Simulation summary

According to r2SCAN+rVV10, a (132)-oriented orthorhombic Sc₃Co₄Pd₂In₂Sn surface [Immm] has a specific surface energy of 1.75 J m⁻². According to DFT-r2SCAN, the (112) surface of Ga2IrO6 [P21212] (remark: may be polar) has a specific surface energy of 1.09 J m⁻². At the DFT-r2SCAN level, a (001)-oriented orthorhombic cesium strontium iodide surface [Pnma] shows a specific surface energy of 0.13 J m⁻². According to r2SCAN+rVV10, a (202̄3)-oriented NiAs-type chromium monoselenide surface has a specific surface energy of 0.73 J m⁻². At the DFT-r2SCAN level, a (0001)-oriented hexagonal intermetallic Nb₂MnFe₃ surface [P6₃/mmc] shows a specific surface energy of 2.55 J m⁻². At the DFT-r2SCAN level, the (202̄1) surface plane of hexagonal Nb₃Mn₃ZnSi₂ (niobium manganese zinc silicide) [P6̄] shows a specific surface energy of 2.33 J m⁻². According to r2SCAN+rVV10, the (110) surface plane of cubic La₃AlO (lanthanum aluminum oxide) [Pm3̄m] has a specific surface energy of 1.31 J m⁻². According to DFT-r2SCAN, a (101̄1)-oriented rhombohedral intermetallic MoFe₂Ru₃ surface [R3̄m] has a specific surface energy of 2.70 J m⁻². According to DFT-r2SCAN, the (10-2) surface of Ca2SiO4 [Pc] has a specific surface energy of 0.03 J m⁻². According to r2SCAN+rVV10, the (11-1) surface of Cs8CrO5(N3)3F [P1] (no spin) (remark: perhaps lowered by a distortion) has a specific surface energy of 0.27 J m⁻². According to DFT-r2SCAN, the (001) surface of Sr2RhCu2 [Immm] has a specific surface energy of 0.51 J m⁻². According to r2SCAN+rVV10, a (101)-oriented orthorhombic cobalt dibromide surface [Pnnm] (remark: perhaps lowered by a distortion) has a specific surface energy of 0.37 J m⁻². According to r2SCAN+rVV10, the (110) surface of LiHg2InS4 [I-4] has a specific surface energy of 0.56 J m⁻². At the r2SCAN+rVV10 level, the (103) surface of HfHO [P-4m2] shows a specific surface energy of 1.76 J m⁻². According to DFT-r2SCAN, the (201) surface plane of orthorhombic HfFe₄Si₂ (hafnium iron silicide) [Pnnm] has a specific surface energy of 2.37 J m⁻². At the DFT-r2SCAN level, a (011̄)-oriented triclinic Zn₅Fe₅GaGeS₁₆ surface [P1] shows a specific surface energy of 0.49 J m⁻².